First-principles data

- YAlO₃ (space group R3̄c, no. 167), +1% uniaxial strain along [0001]: PBE elastic strain energy 1.048 meV per atom, uniaxial stress (tension positive) 3.224 GPa
- Al₄SbP₃ (space group P4̄3m, no. 215), +2% uniaxial strain along [001]: r2SCAN elastic strain energy 2.402 meV per atom, uniaxial stress (tension positive) 1.749 GPa
- CoNiSi₄ (space group P4/mmm, no. 123), +2% uniaxial strain along [001], other dimensions held: PET-OMat-S (machine-learned potential) elastic strain energy 2.951 meV per atom, uniaxial stress (tension positive) 3.552 GPa
- Sb₂SeTe₂ (space group R3m, no. 160), -0.5% uniaxial strain along [1-100]: PBE+D3(BJ) elastic strain energy 0.140 meV per atom, uniaxial stress (tension positive) -0.249 GPa
- Al₃As₂Sb (space group Imm2, no. 44), -1% biaxial strain in the (001) plane: SevenNet-l3i5 (machine-learned potential) elastic strain energy 1.345 meV per atom, average in-plane normal stress (+ tensile, − compressive) -0.825 GPa
- MoSeTe (space group P6₃mc, no. 186), -1.6% biaxial strain in the (0001) plane: LDA elastic strain energy 7.280 meV per atom, average in-plane normal stress (+ tensile, − compressive) -3.349 GPa
- orthorhombic PtSi (space group Pnma), +0.8% uniaxial strain along [001]: PET-OMAD-S (machine-learned potential) elastic strain energy 0.617 meV per atom, uniaxial stress (tension positive) 1.607 GPa
- KH₃F₄ (space group R3̄c, no. 167), +4.5% uniaxial strain along [1-100], other dimensions held: PBE elastic strain energy 1.948 meV per atom, uniaxial stress (tension positive) 1.486 GPa
- reidite (ZrSiO4) (space group I41/a), -1% biaxial strain in the (100) plane: PET-OMAD-S (machine-learned potential) elastic strain energy 2.393 meV per atom, average in-plane normal stress (+ tensile, − compressive) -3.974 GPa
- 4H-SiC, +2% uniaxial strain along [11-20], other dimensions held: MACE-MPA-0 (machine-learned potential) elastic strain energy 5.896 meV per atom, uniaxial stress (tension positive) 8.860 GPa
- Mo₄S₃Se₅ (space group P3m1, no. 156), -1.6% biaxial strain in the (0001) plane: MACE-MPA-0+D3(BJ) (machine-learned potential) elastic strain energy 8.516 meV per atom, average in-plane normal stress (+ tensile, − compressive) -4.552 GPa
- CdZnSeTe (space group P3m1), +0.75% biaxial strain in the (11-20) plane: PET-OMAD-S (machine-learned potential) elastic strain energy 0.829 meV per atom, average in-plane normal stress (+ tensile, − compressive) 0.626 GPa
- LaSO (space group Cmce, no. 64), -2.25% biaxial strain in the (001) plane, other dimensions held: PBEsol elastic strain energy 13.90 meV per atom, average in-plane normal stress (+ tensile, − compressive) -5.474 GPa
- Zr₄GeSb₇ (space group Pm, no. 6), -1.6% biaxial strain in the (001) plane: PET-MAD-S 1.6 (machine-learned potential) elastic strain energy 6.178 meV per atom, average in-plane normal stress (+ tensile, − compressive) -2.679 GPa
- high tridymite (SiO₂), +2.4% biaxial strain in the (0001) plane: non-SCC DFTB (tight binding) elastic strain energy 16.92 meV per atom, average in-plane normal stress (+ tensile, − compressive) 6.857 GPa
- WMoSe4 (space group P-6m2), +1% biaxial strain in the (0001) plane: PET-MAD-S 1.6+D3(BJ) (machine-learned potential) elastic strain energy 2.617 meV per atom, average in-plane normal stress (+ tensile, − compressive) 1.974 GPa
- Ca₂AgSn (space group Amm2, no. 38), -2.4% uniaxial strain along [001]: PBEsol (remark: doubtful) elastic strain energy 3.004 meV per atom
- Ge2SiN4 (space group Cc), -1.5% biaxial strain in the (010) plane: SevenNet-0 (machine-learned potential) elastic strain energy 6.295 meV per atom, average in-plane normal stress (+ tensile, − compressive) -6.304 GPa
- Ga3AsSb2 (space group Imm2), +0.8% biaxial strain in the (001) plane: MACE-MPA-0 (machine-learned potential) elastic strain energy 0.731 meV per atom, average in-plane normal stress (+ tensile, − compressive) 0.526 GPa
- Na₂H₃CO₄F (space group P2₁/m, no. 11), -1% biaxial strain in the (010) plane: SevenNet-0 (machine-learned potential) elastic strain energy 0.624 meV per atom, average in-plane normal stress (+ tensile, − compressive) -0.991 GPa
- CdZnS2 (space group P-4m2), +1% biaxial strain in the (110) plane, other dimensions held: PBE elastic strain energy 1.422 meV per atom, average in-plane normal stress (+ tensile, − compressive) 1.265 GPa
- Li₂PdO₂ (space group Immm, no. 71), +1% biaxial strain in the (100) plane: PBE elastic strain energy 0.832 meV per atom, average in-plane normal stress (+ tensile, − compressive) 1.592 GPa
- HfGeO₄ (space group Cmmm, no. 65), +1.5% uniaxial strain along [010], other dimensions held: PBE elastic strain energy 3.328 meV per atom, uniaxial stress (tension positive) 6.628 GPa
- ZrHfO₄ (space group I4̄m2, no. 119), +3% biaxial strain in the (001) plane: PET-MAD-S 1.6 (machine-learned potential) elastic strain energy 21.09 meV per atom, average in-plane normal stress (+ tensile, − compressive) 7.794 GPa
- GaAl₃O₆ (space group R3, no. 146), -1% uniaxial strain along [0001]: WC (remark: doubtful: it includes the strain energy of another functional's geometry) elastic strain energy -0.091 meV per atom
- zircon-type ScPO₄ (space group I4₁/amd, no. 141), -1% biaxial strain in the (001) plane: MACE-MPA-0 (machine-learned potential) elastic strain energy 1.374 meV per atom, average in-plane normal stress (+ tensile, − compressive) -2.060 GPa
- antifluorite Na₂O, +4.5% shear strain between [001] and [110]: r²SCAN+D3(BJ) elastic strain energy 2.466 meV per atom, shearing stress 1.422 GPa
- MgCdF4 (space group Cmmm), -1.5% biaxial strain in the (010) plane: PBEsol elastic strain energy 5.421 meV per atom, average in-plane normal stress (+ tensile, − compressive) -3.969 GPa
- CdZnGa₄O₈ (space group F4̄3m, no. 216), +1% uniaxial strain along [001]: GFN1-xTB (tight binding) elastic strain energy 0.192 meV per atom, uniaxial stress (tension positive) 0.531 GPa
- B₂NP (space group P3m1, no. 156), -1% biaxial strain in the (11-20) plane: PET-MAD-S 1.6 (machine-learned potential) elastic strain energy 3.358 meV per atom, average in-plane normal stress (+ tensile, − compressive) -6.044 GPa
- B8N7P (space group Cm), +0.8% uniaxial strain along [100]: PET-MAD-S 1.6 (machine-learned potential) elastic strain energy 1.008 meV per atom, uniaxial stress (tension positive) 6.150 GPa
- NbOCl₃ (space group P4̄2₁m, no. 113), +3.6% uniaxial strain along [100], other dimensions held: rev-vdW-DF2 elastic strain energy 0.768 meV per atom, uniaxial stress (tension positive) 0.529 GPa